When the reaction H2O* → OH* + H* on Mo(110) precovered with 4.5 N(CH3)2 per nm² (1.12 nm² cell) is calculated with harmonic transition-state theory on optB88-vdW//rev-vdW-DF2 (remark: the same calculation in rev-vdW-DF2 missed its lab check on clean surfaces' barriers; the layer rearranges into a higher form than its reference, and a lower one may exist; any barrier to entering the layer is left out), the log10 of the reaction probability per collision from the gas (300 °C, if the layer doesn't block it) is -2.3.